Computed values

Within PBE against the same structure, MnNaF₄ [C2/m] (compare: structure) is found to have a ΔE_PBE relative to the trial's reported lower-energy structure of 16 meV atom⁻¹.
LuLiO₂ [P2₁/c] (compare: structure) was studied in PBE against the same structure, where its ΔE_PBE relative to the trial's reported lower-energy structure equals 59 meV atom⁻¹.
Within PBE against the same structure, HP-Bi₂O₃ (compare: structure) is found to have a ΔE_PBE relative to the trial's reported lower-energy structure of 44 meV atom⁻¹.
cotunnite HfO₂ [Pnma] (compare: structure) was studied in PBE against the same structure, where its ΔE_PBE relative to the trial's reported lower-energy structure equals 137 meV atom⁻¹.
Within PBE against the same structure, ThTe2 [P-3m1] (compare: structure) is found to have a ΔE_PBE relative to the trial's reported lower-energy structure of 27 meV atom⁻¹.
Within PBE against the same structure, OsO2 [I4/m] (compare: structure) is found to have a ΔE_PBE relative to the trial's reported lower-energy structure of 85 meV atom⁻¹.